First-principles data

Crystal  Space group  Case  Functional  Remark  Result  experiment
ZnNiCoGe  F-43m  neutral vacant Zn site, simulation box of 32 atoms  r²SCAN+rVV10  -  electronic DOS in a window of about ±0.4 eV centered on the Fermi energy 0.345 states/eV per atom; near-EF spin polarization 6.62 %; maximum site-projected spin moment 1.211 μB  -
NiNb2(100) surface  I4/mcm  12.3 Å thick film  r²SCAN+rVV10  -  electronic DOS in a window of about ±0.2 eV centered on the Fermi energy 1.093 states/eV per atom  -
Zr2N(10-10) surface  P-3m1  11.3 Å thick film  PBEsol  -  workfunction 3.1 eV  -
Sb6S3Se2Te4  Cm  2D sheet, 2-layer stack  LDA  doubtful  conduction band minimum below the vacuum level 4.7 eV  -
zinc-blende gallium nitride  F-43m  Li substituting for Ga, 1 out of 16  DD-r²SCANH  -  calculated largest Eg near the Fermi energy 2.929 eV; calculated HOMO-LUMO gap 0.000 eV  undoped GaN (zincblende, F-43m): band gap = 3.3 eV (direct)
NiTaHf2(110) surface  P4/mmm  13.2 Å thick film  HSE06  -  workfunction 4.2 eV  -
YFeC  P42/mmc  La substituting for Y, 1 in 8  HISS  -  electronic DOS in a window of about ±0.4 eV centered on the Fermi energy 0.219 states/eV per atom; near-EF spin polarization 16.33 %; net spin magnetisation per cell 23 μB; maximum site-projected spin moment 2.750 μB  -
SnHf3Se6Te2  -  As substituting for Te (next to 3 Hf) in a sheet, 1 out of 6  GAM  -  electronic DOS in a window of about ±0.4 eV centered on the Fermi energy 0.200 states/eV per atom  -
MoV11(001) surface  Immm  19.0 Å thick film  LDA  -  electronic DOS in a window of about ±0.2 eV centered on the Fermi energy 1.593 states/eV per atom  -
V3TiO8  Immm  -  WC  doubtful: it includes the strain energy of another functional's geometry  ΔE_mix vs. P42/mnm VO2 and P42/mnm TiO2 18.10 meV per atom  -
Mn2CuAs2O8  P-1  neutral H interstitial, 26-atom cell  vdW-DF2  -  net spin magnetisation per cell 19 μB; maximum site-projected spin moment 4.413 μB  -
InPd8  -  (110) slab, approximately 12 Å thick, {100} in cubic notation, with platinum replacing the outermost palladium  SCAN+rVV10  -  workfunction 5.8 eV  -
Ag2BaTe2  Pnma  S substituting for Te (site 2 of 2), 1 out of 16  PBEsol+D3(BJ)  -  calculated largest Eg near the Fermi energy 0.522 eV; calculated HOMO-LUMO gap 0.522 eV  -
CoIrHfSc(110) surface  F-43m  4.5 Å thick film  HSE06  -  net spin moment 0.2 Bohr magnetons per atom  -
rhombohedral perovskite potassium niobate  -  Ni substituting for Nb, Ni doping level: 11.1%  mBEEF  doubtful  net spin magnetisation per cell 1 μB  -
ordered In0.375Ga0.625P0.875As0.125  Pmm2  Al substituting for Ga (site 4 of 5), 1 out of 10  WC  doubtful: it includes the strain energy of another functional's geometry  substitution energy -0.4 eV  -
Mo13Nb3  Amm2  neutral interstitial C, supercell of 32 atoms, under molybdenum-rich conditions  MS-B86bl  doubtful: it includes the strain energy of another functional's geometry  E_form 1.3 eV  -
AgAu3(0001) surface  P63/mmc  7.2 Å thick film  MS0  doubtful  workfunction 5.2 eV  -
InAl4As3Sb2  Cm  (010) surface, 8.4 Å film  BLYP+D3  -  calculated Eg 1.2 eV  -
ScPd4Au5  P-1  (001) surface, 12.1 Å film  WC  -  calculated Eg 0.0 eV  -
RhRuZrMg  F-43m  Mn substituting for Rh, 1 out of 8  PBEsol+DMFT  -  largest lasting magnetic moment of any d shell in the paramagnetic regime 3.275 μB; largest unscreened (instantaneous) d-shell local moment 3.462 μB  -
MoZr3Hf2N6  P31m  -  LAK  -  electronic DOS in a window of about ±0.4 eV centered on the Fermi energy 0.346 states/eV per atom  -
AuRuTi2(110) surface  P4/mmm  10.7 Å thick film  HSE12s+SOC  -  workfunction 4.4 eV  -
stannite InZn2CuS4(100) surface  -  13.6 Å thick film  HSE06  -  ionization energy 5.8 eV  -
NiEu2BaO5  Immm  Rb substituting for Ba, 1 out of 4  PBEsol  -  electronic DOS in a window of about ±0.4 eV centered on the Fermi energy 1.551 states/eV per atom; near-EF spin polarization 91.72 %; net spin magnetisation per cell 52.6 μB; maximum site-projected spin moment 6.209 μB  -
ordered Hf0.5Ti0.5Cr2  F-43m  neutral antisite Cr on the Ti sublattice, simulation box of 24 atoms  r²SCAN  -  electronic DOS in a window of about ±0.4 eV centered on the Fermi energy 0.643 states/eV per atom  -
Hf2ZrCo3  P4/mmm  -  PBEsol  -  volume 15 Å³/atom  -
Ga2ScY2  P4/mbm  In substituting for Ga, 1 out of 12  BEEF-vdW  -  electronic DOS in a window of about ±0.4 eV centered on the Fermi energy 1.069 states/eV per atom  -
TiMnRhGe  F-43m  (110) surface, 12.6 Å film  BEEF-vdW  -  maximum site-projected spin moment 2.866 μB  -
PbZnF6(10-10) surface  R-3  7.6 Å thick film  sX-LDA  -  calculated smallest valence-to-conduction band gap at the same k-point 2.308 eV  -
Ni6ZrGe6  P-31m  -  BEEF-vdW  -  electronic DOS in a window of about ±0.4 eV centered on the Fermi energy 0.622 states/eV per atom  -
Ta2ZrC3  Immm  neutral vacant Zr site, supercell size: 30 atoms, reference: pure elements  r²SCAN  -  E_form 5.3 eV  -